## wurtzite AlN (P63mc, no. 186), Al-site Hg (HgAl), charge 0, spin 1/2, about C3v symmetry, nucleus: Al with 4 N at 1.89 to 1.90 Å, 2.78 Å from the atom with the most spin
HSE results
remark: the isotropic part lacks core polarization
isotropic component of the aluminum-27 hyperfine interaction: 3.58 MHz
²⁷Al anisotropic hyperfine constant b (A∥ = a + 2b): 0.33 MHz

## θ-Al2O3 (C2/m), N on O's site next to N on O's site, charge -1, spin 1/2, on the O site with 3 Al at a mean 1.79 Å and the O site with 3 Al at a mean 1.79 Å, about C2h symmetry, nucleus: Al with 3 O at 1.77 to 1.80 Å and 1 N at 1.78 Å, 1.78 Å from the atom with the most spin, mean of 4 alike
DD-PBE0 on HSE06 geometries results
remark: this charge is never the stable one; the isotropic part lacks core polarization
isotropic component of the aluminum-27 hyperfine interaction: -23.3 MHz
²⁷Al anisotropic hyperfine constant b (A∥ = a + 2b): -0.88 MHz